Calculations on rhombohedral Mg<sub>3</sub>Ni<sub>2</sub>In<sub>2</sub> (R-3m, No. 166) with BEEF-vdW yield a density of states within about 0.2 eV of the Fermi level of 0.344 states/eV per atom.
Calculations on RbK₂Cu₃Sb₂ (#166) (lattice fixed to that of RbK₂Cu₃As₂) with DFT (PBEsol) yield a bulk modulus of 41 GPa.